At the HSE06 level, the Y3AlO6 (010) surface in Cmc21 (top layer 2 O, then O, from the bulk band edges) shows an E_vac − E_VBM of 8.0 eV.
According to HSE06, the (310) facet of usovite (Ba2CaMgAl2F14) (top layer a half-occupied layer of F, then 3 F, a half-occupied layer of F and 2 F, from the bulk band edges) has an E_vac − E_VBM of 10.4 eV.
At the HSE06 level, the hexagonal Gd2O3 (10-11) surface (top layer a half-occupied layer of O, then Gd, from the bulk band edges) shows an E_vac − E_VBM of 6.7 eV.
According to r²SCAN, the CrThS3 (001) surface in Pnma (top layer Th, then 2 S, from the bulk band edges) has an E_vac − E_VBM of 3.8 eV.
According to r2SCAN+U, the ilmenite-type MnSnO3 (10-14) surface in R-3 (top layer O, then 2 O, from the bulk band edges) has an E_vac − E_VBM of 6.3 eV.
At the HSE06 level, the Ba2CuF6 (110) surface in Cmce (top layer F, then Ba, from the bulk band edges) shows an E_vac − E_VBM of 7.2 eV.
According to HSE06, the MgHg2CdSe4 (110) surface in I-42m (top layer MgCdSe2, then Hg2Se2, from the bulk band edges) has an E_vac − E_VBM of 6.0 eV.
According to HSE06, the orthorhombic Ru2Si3 (100) surface (top layer a half-occupied layer of Si, then Si and 2 Ru, from the bulk band edges) has an E_vac − E_VBM of 5.0 eV.
At the HSE06 level, the (02-21) surface of Sr3EuRhO6 in R-3c (ending in O (out of SrEuO2) over O, Sr2Rh, O, O and SrEuO2, from the bulk band edges) shows an E_vac − E_VBM of 5.4 eV.
According to HSE06, the Al2S3 (112) surface in I41/amd (top layer a half-occupied layer of AlS2, then AlS2 and S, from the bulk band edges) has an E_vac − E_VBM of 6.9 eV.
At the HSE06 level, the Ba4HfAs4 (210) surface in P42/nmc (top layer Ba (out of BaAs), then As (out of BaAs), Ba (out of BaAs), As (out of BaAs), Ba (out of BaAs), Hf, As (out of BaAs) and BaAs, from the bulk band edges) shows an E_vac − E_VBM of 3.2 eV.
According to r²SCAN, the Ba3Gd4O9 (0001) surface in R32 (top layer Gd, then 3 O, from the bulk band edges) has an E_vac − E_VBM of 2.2 eV.
According to r²SCAN, the K2PdS2 (001) surface in Immm (top layer K, then PdS2, from the bulk band edges) has an E_vac − E_VBM of 2.4 eV.
At the HSE06 level, the CuAu-ordered Ga2AsP (112) surface in P-4m2 (top layer Ga2AsP, then Ga2AsP, from the bulk band edges) shows an E_vac − E_VBM of 5.5 eV.
At the r2SCAN+U level, the Cs2NaMnF6 (001) surface in C2/m (top layer a half-occupied layer of Na, then F, from the bulk band edges) shows an E_vac − E_VBM of 3.6 eV.
At the r²SCAN level, the Ca2LuRuO6 (010) surface in P21/c (top layer O, then O and Ca, from the bulk band edges) shows an E_vac − E_VBM of 5.8 eV.
At the r²SCAN level, the (01-15) surface of alpha-AgGaO2 in R-3m (ending in half a plane of Ag over O, from the bulk band edges) shows an E_vac − E_VBM of 5.0 eV.
At the r2SCAN+rVV10 level, the K3NbS4 (001) surface in Pnma (top layer S, then 2 K, from the bulk band edges) shows an E_vac − E_VBM of 4.8 eV.
According to r²SCAN, the Al2AsP (001) surface in P-4m2 (top layer a half-occupied layer of Al, then As, from the bulk band edges) has an E_vac − E_VBM of 5.5 eV.
According to r2SCAN+rVV10, the BaCa2Sb2 (0001) surface in P-3m1 (top layer Ca, then Sb, from the bulk band edges) has an E_vac − E_VBM of 3.3 eV.
At the r²SCAN level, the (101) surface of Nb2Ir2InSb in I-42d (ending in NbSb over Ir, from the bulk band edges) shows an E_vac − E_VBM of 4.3 eV.
At the r²SCAN level, the Ge7Si25 (010) surface in P1 (top layer Ge2Si6, then GeSi7, from the bulk band edges) shows an E_vac − E_VBM of 4.8 eV.
According to r²SCAN, the LaSbO4 (100) surface in P21/c (top layer O, then La, from the bulk band edges) has an E_vac − E_VBM of 5.8 eV.
According to HSE06, the Sb8Se9S3 (012) surface in P-1 (top layer SeS, then 4 Sb, from the bulk band edges) has an E_vac − E_VBM of 5.6 eV.
According to HSE06, the double perovskite Ca2CrSbO6 (10-1) surface (top layer 2 O, then O, from the bulk band edges) has an E_vac − E_VBM of 6.4 eV.
At the HSE06 level, the AgSCN (10-1) surface in C2/c (top layer a half-occupied layer of Ag2N2, then C, from the bulk band edges) shows an E_vac − E_VBM of 6.2 eV.
According to HSE06, the Mg2(BO3)F (110) surface in Pnma (top layer a half-occupied layer of O2F2, then Mg, from the bulk band edges) has an E_vac − E_VBM of 7.0 eV.
According to r²SCAN, the (11-1) surface of CaBi2O4 in C2/c (ending in O over Bi, BiO, 2 O, O and Bi, from the bulk band edges) has an E_vac − E_VBM of 5.6 eV.
According to r2SCAN+U, the K3FeO4 (001) surface in Pnma (top layer K2O, then O, from the bulk band edges) has an E_vac − E_VBM of 3.0 eV.
According to HSE06, the CuRuF6 (1-11) surface in P-1 (top layer a half-occupied layer of F, then 2 F and CuRu, from the bulk band edges) has an E_vac − E_VBM of 8.4 eV.
At the HSE06 level, the AgCuGa2Se4 (110) surface in I-4 (top layer Se, then CuGa, from the bulk band edges) shows an E_vac − E_VBM of 5.8 eV.
At the HSE06 level, the C2H3ClCuN (001) surface in Pnma (top layer 2 H, then C, from the bulk band edges) shows an E_vac − E_VBM of 5.3 eV.